Calculated properties

compound	space group	system	functional	remark	result	measured
gold diantimonide (AuSb₂)	Pa-3, cubic	platinum dopant on a gold site, 1 in 8	PBE	-	substitution energy -0.96 eV	-
A15 Ti₃Ir	Pm-3n, cubic	neutral iridium-site vacancy, 32-atom cell	PBE	-	density of states within about 0.4 eV of the Fermi level 1.373 states/eV per atom	-
MnFeNi₂	Pmmm, orthorhombic	(110)-oriented surface, 4.2 Å film	MACE-MPA-0 (machine-learned potential)	-	surface energy 1.77 J/m²	-
manganese arsenide (MnAs)	Pnma, orthorhombic	(001)-oriented surface, 6.0 Å film	AM05	-	density of states within about 0.2 eV of the Fermi level 0.803 states/eV per atom; spin polarisation near the Fermi level -28.44 %; largest spin moment on one atom 2.831 μB	-
B2 NiAl	Pm-3m	Ga substituting for Al, 12.5% Ga	r²SCAN	-	lattice constant a 2.865 Å; mean distance from the doped site to its 8 nearest neighbours 2.485 Å; change in volume per atom 0.230 %	-
GeSi₂C₂Sn	Cm, monoclinic	antimony dopant on a silicon site, 1 in 10	PBE	-	density of states within about 0.4 eV of the Fermi level 0.248 states/eV per atom	-
W₂Mo₂S₃Se₅	P3m1, trigonal	neutral sulfur-site vacancy (site 3 of 3), 36-atom cell	optB88-vdW	-	calculated widest gap near the Fermi level 0.288 eV; calculated gap between filled and empty levels 0.000 eV	-
β-sodium borohydride	P4₂/nmc, tetragonal	(001)-oriented surface, 11.6 Å film	LDA	doubtful: it includes the strain energy of another functional's geometry	surface energy 0.30 J/m²	-
MgZnO₂	P3m1, trigonal	neutral oxygen-site vacancy (site 6 of 6), 36-atom cell	PBEsol	-	calculated widest gap near the Fermi level 1.230 eV; calculated gap between filled and empty levels 1.230 eV	Mg0.5Zn0.5O (alloy): band gap = 4.5 eV (film, metastable solid solution)
HfTiZr₂O₈	C222, orthorhombic	-	PBE	-	highest zone-centre vibration of the computed cell 792.1 cm⁻¹	-
Ni4AgCuSn2	P4/mmm	-	SevenNet-l3i5 (machine-learned potential)	doubtful: it relaxed to a cell whose proportions differ from the given one's by over 8%	elastic constant C44 55.82 GPa	-
K₂PbP₃	R-3m, rhombohedral	-	LDA	-	volume 22.7 Å³ per atom	-
Bi₂Sb₂Se₃Te₃	-	2D sheet	PBE	-	lattice constant a 4.242 Å; lattice constant b 7.370 Å; height between the outermost atoms 7.386 Å	-
Bi₃SbTe₆	Cm, monoclinic	2D sheet, 1 layer	PBE+D3(BJ)	-	energy of formation -0.11 eV per atom	-
Cd₂SbAuTe₅	P3m1, trigonal	neutral antisite tellurium on the antimony sublattice, 36-atom cell	LDA	-	density of states within about 0.4 eV of the Fermi level 0.437 states/eV per atom	-
TiGa₃	-	thin (100)-oriented layer, about 8 Å thick, with Ge for the outermost Ga	PBEsol	-	density of states within about 0.2 eV of the Fermi level 0.475 states/eV per atom	-
Si2GeC	P-4m2	-	PW91	-	density of states within about 0.4 eV of the Fermi level 0.178 states/eV per atom	-
θ-Al2O3	C2/m	(100) surface, 5.8 Å film	HSE06	-	calculated band gap 5.86 eV	bulk Al2O3 (θ, C2/m): band gap = 7.4 eV
HfTi₃Si₄	Pm, monoclinic	neutral silicon self-interstitial, 32-atom cell, from the pure elements	PBEsol	-	defect formation energy 3.54 eV	-
antimony telluride (Sb₂Te₃)	R-3m, rhombohedral	2D sheet, 3 layers	HSE06	-	calculated band gap 0.48 eV	bulk Sb2Te3 (R-3m): band gap = 0.3 eV (300 K)
ruthenium (Ru)	-	thin (111)-oriented layer, about 11 Å thick, with Au for the outermost Ru	PBEsol	-	work function 5.30 eV	-
W₂S₃Te	P3m1, trigonal	neutral tellurium self-interstitial, 24-atom cell, from the pure elements	PET-OMat-S (machine-learned potential)	doubtful: it includes the strain energy of another functional's geometry	defect formation energy 5.88 eV	-
h-tungsten trioxide	P6/mmm, hexagonal	(11-20)-oriented surface, 12.3 Å film	PET-OMat-S (machine-learned potential)	-	surface energy 1.25 J/m²	-
Si₆CGe₅	P3m1, trigonal	neutral antisite germanium on the silicon sublattice (site 2 of 6), 36-atom cell	GFN1-xTB (tight binding)	-	density of states within about 0.4 eV of the Fermi level 0.096 states/eV per atom	-
CoNiSi₄	C2/m, monoclinic	(100)-oriented surface, 12.4 Å film	PBE	-	surface energy 1.31 J/m²	-
FeW3	Fm-3m	(110) surface, 8.7 Å film	PBEsol	-	density of states within about 0.2 eV of the Fermi level 1.036 states/eV per atom; spin polarisation near the Fermi level 1.20 %; largest spin moment on one atom 1.978 μB	-
B2 silver fluoride	-	-	PBE	doubtful	density of states within about 0.4 eV of the Fermi level 0.122 states/eV per atom	-
FeNiB	Ima2, orthorhombic	(010)-oriented surface, 7.5 Å film	PBEsol	-	mean distance to the nearest neighbour 2.030 Å; distance between the film's outermost nuclei 6.534 Å; shortest distance between two atoms 1.905 Å	-
Mg₂AgLa	Fm-3m, cubic	-	PBEsol	-	density of states within about 0.4 eV of the Fermi level 0.504 states/eV per atom; shear modulus (Hill average) 18.20 GPa; Young's modulus (Hill average) 48.64 GPa; elastic constant C11 70.38 GPa; elastic constant C12 39.17 GPa; elastic constant C44 20.16 GPa	-
rock-salt scandium nitride	-	(110)-oriented surface, 7.9 Å film	PBEsol	-	mean distance to the nearest neighbour 2.145 Å; distance between the film's outermost nuclei 6.141 Å; shortest distance between two atoms 2.115 Å	-
Mg₂Cd₂HgTe₅	R3m, rhombohedral	-	MACE-MPA-0 (machine-learned potential)	-	shear modulus (Hill average) 12.31 GPa; Young's modulus (Hill average) 32.86 GPa; elastic constant C11 54.22 GPa; elastic constant C12 25.60 GPa; elastic constant C13 20.50 GPa; elastic constant C33 55.45 GPa	-
Zr₂SnSiO₈	I-4m2, tetragonal	gallium dopant on a silicon site, 1 in 4	PET-OMat-S (machine-learned potential)	-	substitution energy 4.50 eV	-